DFT results

| compound | space group | case | theory | remark | εs |
|---|---|---|---|---|---|
| Ga2Ca3P4 | C2/c | - | DFT (PBEsol) | doubtful | 20.3 |
| K3HCl2 | P-3m1 | at the lattice parameters of Rb3HCl2 | GAM | - | 11.1 |
| SiN2 | Pa-3 | -2% uniaxial strain along [111] | DFT (PBEsol) | - | 10.8 |
| SnSrSO6 | P312 | - | DFT (r2SCAN) | - | 10.4 |
| MoLa6O12 | R-3 | +0.75% (10-10) biaxial strain | DFT (PBEsol) | - | 30.8 |
| Mg2Cd2SSe3 | P3m1 | - | DFT (LDA) | doubtful | 8.6 |
| Cu2SiS3 | Cmc21 | +2.25% (010) biaxial strain | DFT (PBEsol) | doubtful | 11.2 |
| Al4CdAs4Te | R3m | - | DFT (PBEsol) | doubtful | 12.2 |